Calculations on zirconium monoarsenide [Fm-3m, cubic] (r2SCAN structure) with PBEsol + Boltzmann transport with a constant relaxation time (remark: the same calculation in r2SCAN missed its lab check on Hall coefficients for a constant mean free path; the lattice has imaginary phonons at 295 K in one or more functionals) yield an ordinary weak-field Hall coefficient at 295 K (negative if electron-like) of -1.95 ×10⁻¹⁰ m³/C.
With DFT (PBEsol), we obtain for rock salt AlN with Zn on 12.5% of the cation sites and Hf on 12.5% of the cation sites (stress-free, one quasi-random Al36Zn6Hf6N48 cell) (remark: the same calculation in r2SCAN+rVV10 missed its lab check) an energy relative to the wurtzite phase of 178.8 meV per formula unit.
With DFT (PBEsol), we obtain for S substituting for Al at the (211) twin boundary in θ-CuAl2 (one solute atom per 0.74 nm²) (remark: not checked against measurements) a Rice-Wang change in the work of separation per solute atom (negative if embrittling) (solute left where the cleavage finds it) of -0.89 eV.
With r2SCAN meta-GGA, we obtain for an In atom (bonded to 6 O; 3.53 Å from the defect) at an O vacancy holding two H (charge 0; as two H on metals; the missing O was bonded to 2 In, 1 Ga and 1 Zn; nearest metals Ga at 1.8 Å, In at 2.2 Å, In at 2.3 Å, Zn at 2.3 Å and In at 3.6 Å) in a-InGaZnO4 cooled at a rate of 270 × 10¹² K/s (remark: not checked against measurements; a learned potential made the glass; with the core hole its sign may differ) an initial-state In 1s binding-energy shift (relative to its element's mean in the defect-free film) of -0.24 eV and an initial-state In 1s binding-energy shift (relative to the same atom without the defect) of 0.01 eV.
Calculations on the decomposition of CH3CH* to CH3* + CH* on the Si-terminated (10-11) facet of hexagonal-phase MoSi2 with rev-vdW-DF2 yield a C-C distance in the transition state (breaking bond) of 2.06 Å, a magnitude of the transition state's imaginary frequency (rigid slab) of 500 cm-1, a net Bader charge on the adsorbate in the transition state of -1.36 e and a zero-point correction to the forward barrier of -0.10 eV.
With r2SCAN meta-GGA, we obtain for Y-doped layered hexagonal Al0.75Sc0.25N (8.33% of cation sites, layers held flat) (clamped to the wurtzite phase's (0001) plane at +2% biaxial strain, one quasi-random Al32Sc12Y4N48 cell) (remark: not checked against measurements) an energy relative to the wurtzite film of 168.9 meV per formula unit.
With r2SCAN meta-GGA, we obtain for the 96 O atoms in amorphous mixed oxide of indium, gallium and zinc in the atomic proportions 4:2:3 (defect-free, quenched sample 1) (remark: not checked against measurements; a learned potential made the glass) a standard deviation over atoms of the initial-state O 1s shift of 0.30 eV, a lowest initial-state O 1s binding-energy shift (relative to their mean) of -0.69 eV and a highest initial-state O 1s binding-energy shift (relative to their mean) of 0.69 eV.
With r2SCAN meta-GGA, we obtain for an extra O atom in amorphous Ru50Ta50 (in one cell, at the most stable site, with nearby atoms Ta 2.10, Ta 2.11, Ta 2.11, Ta 2.12, Ru 2.39 Å away) (remark: a learned potential made the glass) a vibrational frequency of O in the fixed host (lowest of three modes) of 345 cm⁻¹, a vibrational frequency of O in the fixed host (middle of three modes) of 417 cm⁻¹ and a vibrational frequency of O in the fixed host (highest of three modes) of 524 cm⁻¹.